Computed values

At the LDA level, RuNi2Cu [P-6m2] (-1.5% uniaxial strain along [1-100]) shows a calculated Eg of 0.00 eV.